Computed values

[PET-MAD (a learned potential, grain ang: 18, relaxed ang: 14)] a Σ19(116) grain boundary in Cu with C in hole 1 and C for its roomy atom: segregation energy per defect = -1.17 eV, grain-boundary energy γGB = -0.166 J/m2, excess volume Vex = 0.577 Å
[PET-MAD (a learned potential)] Mo Σ11(113) grain boundary with C at interstitial sites 1 and 2: segregation energy per defect = -1.89 eV, grain-boundary energy γGB = -0.0679 J/m2, excess volume Vex = 0.402 Å
[r2SCAN meta-GGA] Σ9(221) Ir with Si_i at GB site 1: segregation energy per defect = -0.856 eV, grain-boundary energy γGB = 0.651 J/m2, excess volume Vex = 0.710 Å, resistance-area product = 0.6883 fΩ m²
[PET-MAD (a learned potential)] O-doped Cu Σ9(114) grain boundary (O replacing Cu at the open site): segregation energy per defect = -0.906 eV, grain-boundary energy γGB = 0.149 J/m2, excess volume Vex = 0.461 Å
[PET-MAD (a learned potential)] Σ3(111) grain boundary in Cu with C in hole 1 and O for its roomy atom and its tight atom taken out, in a 6-fold cell: segregation energy per defect = -0.423 eV, grain-boundary energy γGB = -0.0100 J/m2, excess volume Vex = 0.744 Å
[r2SCAN meta-GGA] a (10-14) grain boundary in Ru, second form, with its tight atom taken out: segregation energy per defect = -2.32 eV, grain-boundary energy γGB = 2.19 J/m2, excess volume Vex = 0.293 Å, resistance-area product = 0.6124 fΩ m²
[PET-MAD (a learned potential)] Σ5(310) grain boundary in Mo with substitutional S at the loose site: segregation energy per defect = -2.17 eV, grain-boundary energy γGB = -0.569 J/m2, excess volume Vex = 0.990 Å
[PET-MAD (a learned potential)] (10-15) grain boundary in Ru with interstitial C at site 1, substitutional C at the loose site and substitutional S at the tight site: segregation energy per defect = -0.603 eV, grain-boundary energy γGB = 0.796 J/m2, excess volume Vex = 0.943 Å
[r²SCAN (VASP, on a learned potential's structure, mesh ang: 32)] Σ13(134) GB in Mo containing an interstitial O impurity in cavity 2: segregation energy per defect = -2.48 eV, grain-boundary energy γGB = 0.366 J/m2
[PET-MAD (a learned potential)] (11-23) grain boundary in ruthenium with sulfur occupying interstitial position 2: segregation energy per defect = -1.81 eV, grain-boundary energy γGB = 0.573 J/m2, excess volume Vex = 0.579 Å
[PET-MAD (a learned potential)] S-doped Cu Σ13(510) GB (S_i at site 1 + S_Cu at the tight site): segregation energy per defect = -0.764 eV, excess volume Vex = 1.26 Å
[PET-MAD (a learned potential)] a Σ5 twist (100) grain boundary in Cu, second form, with its tight atom taken out, in a 3-fold cell: segregation energy per defect = -0.201 eV, grain-boundary energy γGB = 1.21 J/m2, excess volume Vex = 0.485 Å
[PET-MAD (a learned potential)] Ir Σ5(210) grain boundary co-doped with one C atom in void 1 and one Cl atom in place of Ir at the roomy site: segregation energy per defect = -1.94 eV, excess volume Vex = 3.25 Å
[PET-MAD (a learned potential)] a Σ27(552) grain boundary in Mo with O in hole 1 and its roomy atom taken out and S for its tight atom: segregation energy per defect = -1.99 eV, excess volume Vex = 1.10 Å
[LDA (VASP, on a learned potential's structure)] a Σ3(112) grain boundary in Mo with its roomy atom taken out, in a 2-fold cell: segregation energy per defect = -0.336 eV, grain-boundary energy γGB = 2.40 J/m2
[r²SCAN (our DFT code, relaxing)] Σ27(115) boundary of Cu co-doped with C (interstitial site 1) and S (large-volume substitutional site): segregation energy per defect = -0.415 eV, grain-boundary energy γGB = 0.00181 J/m2, excess volume Vex = 1.30 Å, resistance-area product = 0.6957 fΩ m²